Calculated properties

HSE06 run on La2ZnN2 (space group I4/mmm), Al substituting for Zn, 1 in 5 finished: substitutional energy = -1.0 eV
HISS run on MgZrIrIn (space group F-43m) finished: theoretical widest DOS gap near the Fermi level E_F = 1.275 eV, theoretical E_LUMO − E_HOMO = 1.275 eV
PBEsol run on CaLaSe2 (space group I41/amd) finished: lowest ω_opt(Γ) (< 0 if imaginary) = 70.88 cm⁻¹
r2SCAN run on Sr2NiCuAs2 (space group P-6m2), neutral As vacancy (next to 3 Ni), 24-atom cell, from the pure elements finished: energy of formation = 4.1 eV
r2SCAN+rVV10 run on LiNi2Si(110) surface (space group Fm-3m), 7.7 Å slab finished: work function φ = 4.1 eV
MACE-MPA-0 (machine-learned potential) run on Ir2CoPt (space group R3m), (11-20) surface, 8.1 Å film finished: E_surf = 2.5 J/m2
LDA run on Ba2ScPd4Sb3 (space group P-4m2) finished: average DOS within approximately ±0.4 eV of the Fermi level = 0.570 states/eV per atom
rMS-RPBEl run on ScSiSe3 (space group R-3), sheet, 4-layer finished: ionisation energy = 6.1 eV
PBEsol run on Ti5In2Bi (space group I4/mmm), Cd_In, 1/8 substitution finished: average DOS within approximately ±0.4 eV of the Fermi level = 1.023 states/eV per atom
PBEsol+DMFT run on Ba2TiRuO6 (space group P4/mmm) finished: long-time d-shell moment in the paramagnet (maximum over sites) = 0.989 μB, largest unscreened (instantaneous) d-shell local moment = 1.778 μB
SCAN+rVV10 run on BaTa2As2O11 (space group R-3m), Ge_As, 25% Ge-doped finished: theoretical widest DOS gap near the Fermi level E_F = 2.838 eV, theoretical E_LUMO − E_HOMO = 0.000 eV
HSE06 run on Zr2N2O (space group C2/m) finished: lattice parameter a = 10.67 angstrom, b lattice parameter = 4.218 angstrom, cell parameter along the c axis = 6.941 angstrom, mass density = 5.388 g/cm3, avg. NN distance r_NN = 2.087 angstrom, angle β between the conventional lattice vectors a and c = 116.6 °